{"formula": "CdSiSbAs", "sg": "#24", "xc": "HSE", "calculated minimum direct band gap [eV]": 0.811}
{"formula": "C4H8N2S4", "sg": "#12", "xc": "r²SCAN", "calculated minimum direct band gap [eV]": 1.151}
{"formula": "Ag2GeSSe2", "sg": "#36", "case": "under biaxial strain of -2.4% in the (001) plane", "xc": "MS0", "calculated minimum direct band gap [eV]": 0.555}
{"formula": "C2H6Cl5SeTa", "sg": "#36", "case": "shear strain of +3.38% between the [001] and [100] directions", "xc": "HSE06+D3(BJ)", "calculated minimum direct band gap [eV]": 3.262}